First-principles data

* Al4HfZrO10 (Amm2): DFT-PBEsol (remark: doubtful: the cell and its end members may not have kept one structure) mixing energy relative to Al2ZrO5 and Al2HfO5 in the Cmcm structure 0.120 meV per atom